Compound  Space group  Theory  Density of states within about 0.2 eV of the Fermi energy [states/eV per atom]  Modulus of rigidity (Hill average) [GPa]  Hill Young's modulus E_H [GPa]  C11 [GPa]  C12 [GPa]  C44 [GPa]
ThNi2  Fd-3m, No. 227  r²SCAN  1.012  44.01  119.5  187.5  115.9  50.51